Calculations on MnP-type CrP with DFT (PBEsol) yield a longest P bond length in the first coordination shell of 2.553 Å.

With DFT (r2SCAN), we obtain for InAl2P3 [Pmm2, orthorhombic] (+1% uniaxial strain parallel to [010]) a longest P bond length in the first coordination shell of 2.547 Å and a ⟨ε⊥⟩ of -0.265 %.

Calculations on Ta2AsP [Imm2] with DFT (PBE) yield a longest P bond length in the first coordination shell of 2.566 Å.

With DFT (PBE), we obtain for ordered In0.75Ga0.25P [Cm, monoclinic] ((001) plane strained biaxially by -0.75%) a longest P bond length in the first coordination shell of 2.595 Å and a lattice strain perpendicular to the (001) planes of 0.590 %.

With DFT (PBE), we obtain for Cu3CoNi2P3 [Amm2, orthorhombic] ((010) plane strained biaxially by -1.5%) a longest P bond length in the first coordination shell of 2.523 Å.

With PBE+D3(BJ), we obtain for Cd2Ti2P3Cl3 [C2/m, monoclinic] (3 GPa) a longest P bond length in the first coordination shell of 2.643 Å and a relative volume change of -6.586 %.

Calculations on ordered NbAs0.5P0.5 [Pc, monoclinic] (+0.75% uniaxial strain parallel to [001]) with DFT (PBEsol) yield a longest P bond length in the first coordination shell of 2.583 Å and a ⟨ε⊥⟩ of -0.186 %.

With DFT (PBEsol), we obtain for ordered Ga0.5Al0.5P [Pmc21, orthorhombic] (+2.4% uniaxial strain parallel to [001]) a longest P bond length in the first coordination shell of 2.406 Å and a ⟨ε⊥⟩ of -0.439 %.

With DFT (r2SCAN), we obtain for In5N2P3 [Cm, monoclinic] ((11-20) plane strained biaxially by -2%) a longest P bond length in the first coordination shell of 2.519 Å and a lattice strain perpendicular to the (11-20) planes of 1.709 %.

With DFT (PBEsol), we obtain for ordered In0.75Ga0.25P0.5As0.5 [Cm, monoclinic] ((001) plane strained biaxially by +1.5%) a longest P bond length in the first coordination shell of 2.576 Å and a lattice strain perpendicular to the (001) planes of -1.310 %.

With DFT (PBE), we obtain for InGa5P6 [Cm] (+3% biaxial strain in the (001) plane) a longest P bond length in the first coordination shell of 2.577 Å and a lattice strain perpendicular to the (001) planes of -2.415 %.

Calculations on MnPS3 [C2/m] (-0.75% uniaxial strain along [010]) with rev-vdW-DF2 yield a longest P bond length in the first coordination shell of 2.211 Å and a ⟨ε⊥⟩ of 0.157 %.

Calculations on Ga3AlP4 [Amm2] (at 3 GPa) with DFT (PBEsol) yield a longest P bond length in the first coordination shell of 2.336 Å and a relative volume change of -3.217 %.

Calculations on ordered Ga0.5Al0.5P0.5As0.5 [Pmm2, orthorhombic] with DFT (PBEsol) yield a longest P bond length in the first coordination shell of 2.381 Å.

With DFT (r2SCAN), we obtain for Al4NPAs2 [Cm, monoclinic] ((001) plane strained biaxially by -1.5%) a longest P bond length in the first coordination shell of 2.379 Å and a lattice strain perpendicular to the (001) planes of 1.185 %.

With DFT (PBE), we obtain for LiPSe2 [Cc, monoclinic] ((100) plane strained biaxially by +1.6%) a longest P bond length in the first coordination shell of 2.375 Å and a lattice strain perpendicular to the (100) planes of -0.489 %.

Calculations on ordered GaP0.5As0.5 [Cm, monoclinic] ((010) plane strained biaxially by +2.4%) with DFT (PBEsol) yield a longest P bond length in the first coordination shell of 2.423 Å and a lattice strain perpendicular to the (010) planes of -1.077 %.

With DFT (PBEsol), we obtain for Ta2Nb2AsP3 [C2] (-1% uniaxial strain along [010]) a longest P bond length in the first coordination shell of 2.553 Å and a ⟨ε⊥⟩ of 0.254 %.

Calculations on ferroelectric CsH2PO4 ((001) plane strained biaxially by -2.4%) with DFT (PBEsol) yield a longest P bond length in the first coordination shell of 1.569 Å and a lattice strain perpendicular to the (001) planes of 2.498 %.

With DFT (PBEsol), we obtain for ordered Ta0.5Nb0.5P [Pc, monoclinic] ((001) plane strained biaxially by +1.5%) a longest P bond length in the first coordination shell of 2.548 Å and a lattice strain perpendicular to the (001) planes of -1.407 %.

With DFT (PBEsol), we obtain for In5AlP6 [Cm, monoclinic] (-2% uniaxial strain parallel to [001]) a longest P bond length in the first coordination shell of 2.554 Å and a ⟨ε⊥⟩ of 0.559 %.

With DFT (PBE), we obtain for ordered In0.125Ga0.875P0.125As0.875 [Cm, monoclinic] ((001) plane strained biaxially by +1%) a longest P bond length in the first coordination shell of 2.467 Å and a lattice strain perpendicular to the (001) planes of -0.601 %.

Calculations on B4N2AsP [P1, triclinic] (-1% uniaxial strain parallel to [001]) with DFT (PBEsol) yield a longest P bond length in the first coordination shell of 1.995 Å and a ⟨ε⊥⟩ of 0.377 %.

Calculations on Al12Sb3PAs8 [Cm, monoclinic] ((001) plane strained biaxially by +1%) with DFT (PBE) yield a longest P bond length in the first coordination shell of 2.461 Å and a lattice strain perpendicular to the (001) planes of -0.768 %.

With DFT (r2SCAN), we obtain for Au2SiP2 [Cmcm, orthorhombic] (4.5 GPa) a longest P bond length in the first coordination shell of 2.297 Å and a relative volume change of -4.390 %.

With DFT (PBEsol), we obtain for In5GaAs2P4 [P1, triclinic] (-2% uniaxial strain parallel to [010]) a longest P bond length in the first coordination shell of 2.562 Å and a ⟨ε⊥⟩ of 0.548 %.

With DFT (PBE), we obtain for TiVP2 [Imm2, orthorhombic] ((010) plane strained biaxially by +2.4%) a longest P bond length in the first coordination shell of 2.517 Å and a lattice strain perpendicular to the (010) planes of -2.181 %.

Calculations on CdAgPO4 [Cmcm, orthorhombic] ((001) plane strained biaxially by -0.5%) with DFT (PBEsol) yield a longest P bond length in the first coordination shell of 1.575 Å and a lattice strain perpendicular to the (001) planes of 0.529 %.